2H-WSe₂, +1% equibiaxial strain in (0001) by PET-OMat-S+D3(BJ) (machine-learned potential) -> minimum optical phonon frequency ω_min at the Γ point (imaginary modes negative) 22.00 cm⁻¹
Al₄C₂Si [#160] by PET-MAD-S 1.6 (machine-learned potential) -> minimum optical phonon frequency ω_min at the Γ point (imaginary modes negative) 105.9 cm⁻¹
GaAl₂P₂As [#44], [001], [100] shear strain component = +1.5% by GFN1-xTB (tight binding) -> minimum optical phonon frequency ω_min at the Γ point (imaginary modes negative) 82.34 cm⁻¹
Pb₂TiCrO₆ (lead titanium chromium oxide) [#123] by SevenNet-l3i5 (machine-learned potential) -> minimum optical phonon frequency ω_min at the Γ point (imaginary modes negative) -200.7 cm⁻¹